DFT results

Crystal	Symmetry	Case	Functional	Remark	Result
GeSi3	P-4m2	manganese interstitial, chemically ordered alloy	DD-RSH-CAM	a lower state may be missing; a less sure level; may be too deep; less sure for a partly filled d or f shell; this method missed its lab check	transition level below conduction band (+2/+1) 0.21 eV
2H-MoS2	-	molybdenum-site bismuth	DD-RSH-CAM	spin-orbit coupling matters here, and is left out; a charge may not be stable; this method missed its lab check	transition level below conduction band (-1/-2) 0.17 eV
oxygen vacancy in amorphous In–Ga–O (In:Ga = 1:5)	-	first shell of O site = 3 Ga, mean, n = 15 sites	HSE06	a learned potential made the glass; not checked against measurements; the RPA puts such levels lower in energy	transition level below conduction band (+2/0) -0.04 eV
interstitial H in amorphous In-Sn-Zn oxide (In:Sn:Zn = 4:1:1)	-	mean over sites	HISS	a learned potential made the glass; not checked against measurements	transition level below conduction band (+1/-1, counting only the hydride at -1) -0.99 eV
an O vacancy in amorphous In-Ga-Zn oxide (In:Ga:Zn = 1:3:6)	-	mean over 12 sites with 1 Ga + 3 Zn around the O site	HSE06	a learned potential made the glass; not checked against measurements; the RPA puts such levels lower in energy; some of its traps are shallow in r2SCAN, and may ionise in a larger cell	transition level below conduction band (+2/0) -0.03 eV; transition level below conduction band (+2/0, after any downhill hop at each charge) -0.09 eV
monoclinic HfO2	P2_1/c	hafnium-site zirconium	DD-RSH-CAM	less sure for a partly filled d or f shell; a charge may not be stable	transition level below conduction band (-1/-2) 0.22 eV
interstitial O2 in a-InGaZnO with In:Ga:Zn = 2:1:1	-	adjacent to a void, where the 0 charge state is a spin-triplet O2 molecule with one O coordinated to In at 2.56 Å and the other to no cation	HSE06	a learned potential made the glass; not checked against measurements, and a related check on crystals missed; one site in one model	transition level below conduction band (0/-2) 0.64 eV; transition level below conduction band (0/-1) 0.78 eV; transition level below conduction band (-1/-2) 0.49 eV
O at an interstitial site in amorphous In-Ga-Zn oxide (In:Ga:Zn = 4:1:1 at. ratio)	-	site hosting a peroxide anion at net defect charge 0, cation–O distances 2.01 Å (Zn), 2.21 and 2.65 Å (both In) for one atom, 2.20 and 2.26 Å (both In) for the other	r2SCAN	a learned potential made the glass; not checked against measurements, and a related check on crystals missed; a single hole may be bound too weakly; one site in one model; includes a lasting rearrangement of the glass	transition level below conduction band (0/-1) -0.07 eV; transition level below conduction band (-1/-2) 0.65 eV; transition level above valence band (-1/-2) 0.62 eV
O-site F dopant in amorphous InGaZnO (In/Ga/Zn = 2/1/2)	-	O site with d(O–Ga) = 1.90 Å and d(O–In) = 2.04, 2.11 Å in the defect-free cell	HSE06	a learned potential made the glass; not checked against measurements; one site in one model; one of its charges may have a lower form	transition level below conduction band (+1/-1) -0.91 eV
an O vacancy in amorphous In-Zn oxide (In:Zn = 1:3)	-	153-atom sample no. 1	HSE06	a learned potential made the glass; not checked against measurements; the RPA puts such levels lower in energy	transition level below conduction band (+2/0, between each charge's most stable site) -0.47 eV
F on O's site in amorphous In-Ga-Zn oxide (In:Ga:Zn = 2:2:1)	-	at an O site originally bonded to Zn at 1.98 Å, Zn at 1.99 Å, In at 2.13 Å, In at 2.33 Å	HISS	a learned potential made the glass; not checked against measurements; one site in one model; includes a lasting rearrangement of the glass	transition level below conduction band (+1/-1) 0.12 eV
scandium aluminum nitride ScAl7N8	Cm	tantalum interstitial, chemically ordered alloy	r²SCAN with HSE06 band edges	a lower state may be missing; spin-orbit coupling matters here, and is left out; less sure for a partly filled d or f shell; the host's gap may be too narrow	transition level below conduction band (+2/+1) 2.10 eV
monoclinic As2Se3	P21/c	Hf on As's site, on the 4e site with 3 Se neighbours at a mean 2.42 Å	HSE06	spin-orbit coupling matters here, and is left out; less sure for a partly filled d or f shell; a charge may not be stable; this method missed its lab check	transition level below conduction band (-2/-3) 0.16 eV
O vacancy in amorphous In2O3 (in cells of 150 atoms)	-	first shell of O site = 3 In, mean, n = 7 sites	HSE06	a learned potential made the glass; not checked against measurements; the RPA puts such levels lower in energy; leaves out sites that trap nothing; some of its traps are shallow in r2SCAN, and may ionise in a larger cell	transition level below conduction band (+2/0) -0.84 eV; transition level below conduction band (+2/0, with both charges kept at one site) -0.72 eV
an O vacancy in amorphous In-W oxide (In:W = 5:1)	-	mean over 6 sites with 4 In around the O site	HSE06	a learned potential made the glass; not checked against measurements; the RPA puts such levels lower in energy; single trapped electrons weren't searched, and may be lower in hybrids; leaves out sites that trap nothing; at some sites another trap is over 1 eV lower	transition level below conduction band (+2/0, with both charges kept at one site) 0.23 eV
O_i in a-InGaZnO4 (quench rate 270 K/ps)	-	at a site where it rests at charge 0 as a peroxide ion, with O bonded to Ga at 1.84 Å, Zn at 2.01 Å, and O bonded to In at 2.13 Å	HSE06	a learned potential made the glass; not checked against measurements, and a related check on crystals missed; a single hole may be bound too weakly; one site in one model; a lower form of another sort isn't counted	transition level below conduction band (-1/-2) 1.54 eV; transition level above valence band (-1/-2) 0.78 eV